Simulation summary

NdPdSb (space group P6<sub>3</sub>/mmc) was studied in r2SCAN meta-GGA, where its V/N equals 24 Å³/atom.
Within r2SCAN meta-GGA, ordered ScRhGa<sub>0.5</sub>Al<sub>1.5</sub> (space group Cm) is found to have a V/N of 17 Å³/atom.
Within r2SCAN+rVV10, KLiNpBr<sub>5</sub> (space group C2/c) is found to have a V/N of 34 Å³/atom.
C<sub>9</sub>H<sub>13</sub>N<sub>3</sub>O<sub>3</sub> (space group P-1) was studied in r2SCAN+rVV10, where its V/N equals 8 Å³/atom.
Within r2SCAN+U, Rb2GeVF6 (space group Fm-3m) is found to have a V/N of 16 Å³/atom.
Ba<sub>2</sub>Pd<sub>7</sub>In<sub>12</sub> (space group P-6) was studied in r2SCAN meta-GGA, where its V/N equals 22 Å³/atom.
Cu(SeO2)2(AsF6)2 (space group C2) was studied in r2SCAN meta-GGA, where its V/N equals 14 Å³/atom.
Within r2SCAN+rVV10, CsNa<sub>5</sub>Te<sub>3</sub> (space group Cmcm) is found to have a V/N of 33 Å³/atom.